Simulation summary

Crystal; Space group; System; Method; Specific surface energy [J/m²]
L12 CuAu3; -; (221) facet; r2SCAN meta-GGA; 1.08
D88 Zr5Si3; -; (11-22) facet; r2SCAN+rVV10; 2.12
SrPd2Zn2; I4/mmm, tetragonal; (116) facet; r2SCAN meta-GGA; 1.00
Ho2Tl3; P4/m, tetragonal; (100) facet; r2SCAN meta-GGA; 0.84
LuMg2SbO6; R3; (11-20) surface; r2SCAN meta-GGA; 1.71
AgIn2I3; Pnma, orthorhombic; (201) facet; r2SCAN+rVV10; 0.24
srilankite ZrTi2O6; -; (311) facet; r2SCAN meta-GGA; 1.17
ordered LiTe0.5S1.5; P21/c, monoclinic; (012) facet; r2SCAN+rVV10; 0.35
Sc5Si3; P63/mcm, hexagonal; (0001) facet; r2SCAN+rVV10; 1.60
CuAuInAlSe4; I-4, tetragonal; (121) facet; r2SCAN+rVV10; 0.50
Cu2ZrSn; P63/mmc; (11-20) surface; DFT (PBEsol); 1.51
ordered MgTe0.75S0.25; Pmn21, orthorhombic; (120) facet; r2SCAN+rVV10; 0.48